HgCdSTe (space group R3m) / hybrid DFT (HSE06) / formation enthalpy: -0.40 eV per atom
MgGa2Se2Te2 (space group #5) / DFT-PBEsol / a-axis lattice constant: 8.280 Å / b: 11.11 Å / c: 5.870 Å / density ρ: 4.852 g/cm³ / avg. NN distance r_NN: 2.511 Å / angle between the a and c axes of the conventional cell: 133.0 deg
MnRu3Sn8 (space group #89) / DFT-PBEsol / magnetic moment per atom: 0.26 μB/atom
MgScHf (space group #129) / r2SCAN-L / formation enthalpy: -0.02 eV per atom
Mn5Al3 (space group Im-3m) / hybrid DFT (HSE06) / magnetic moment per atom: 2.45 μB/atom
CaZrCu2 (space group P4/mmm) / SevenNet-l3i5 (machine-learned potential) (remark: without LO-TO splitting) / highest phonon wavenumber at q = 0 (without LO–TO splitting): 204 1/cm
Hg4Mg3Se2Te5 (space group #160) / revPBE0 / calculated direct gap E_g,dir: 0.940 eV
CuGeF6 (space group P-1), -1.5% biaxial strain in the (001) plane, other dimensions held / DFT-PBEsol (remark: without LO-TO splitting) / highest phonon wavenumber at q = 0 (without LO–TO splitting): 639 1/cm
half-Heusler TiIrSb (space group F-43m) / DFT (r2SCAN) / wavenumber of the lowest-lying optical phonon at the Brillouin zone centre (negative if imaginary): 192.6 1/cm
ordered GeS1.5Se0.5 (space group #6) / rev-vdW-DF2 / volume: 20.8 Å³/atom
Cd2ZnSeTe2 (space group #8) / PET-MAD-S 1.6 (machine-learned potential) (remark: without LO-TO splitting) / highest phonon wavenumber at q = 0 (without LO–TO splitting): 202 1/cm
Ti3InC (space group #65), using the Ti3InN cell parameters / DFT (r2SCAN) / electron-phonon coupling constant λ: 0.298 / mean free path l_e of conduction electrons at room temperature: 4.726 nm
SrMgO2 (space group P4/nmm) / SevenNet-l3i5 (machine-learned potential) / wavenumber of the lowest-lying optical phonon at the Brillouin zone centre (negative if imaginary): 68.15 1/cm
calcium metatantalate (space group #12) / PBEsol+U / conduction-band effective mass: 1.15 m_e
Sr4Y3Sc5O16 (space group #6) / DFT-PBEsol / volume: 13.0 Å³/atom
K6H4IBr (space group #12) / hybrid DFT (HSE06) (remark: without LO-TO splitting) / highest phonon wavenumber at q = 0 (without LO–TO splitting): 693 1/cm